DFT results

crystal	case	functional	remark	d(Cu_ads–Al_surf), shortest [angstrom]	minimum Cu(ads)-Cu(surf) bond distance [angstrom]	d(N_ads–Al_surf), shortest [angstrom]	longest C-N bond length in the adsorbate [angstrom]	length of the C–C bond in the adsorbed state [angstrom]	Cu–N bond distance in the adsorbate [angstrom]
Cu(Me-amd) adsorbed on Al-terminated θ-CuAl2(001) precovered with 2.7 CH3CH(CH2)CH3 per nm²	1.46 nm² cell, Me-amd: N,N'-dimethylacetamidinate	rev-vdW-DF2	the surface itself rearranges; the search may have missed a lower arrangement of the layer	2.37	2.56	1.92	1.46	1.51	1.97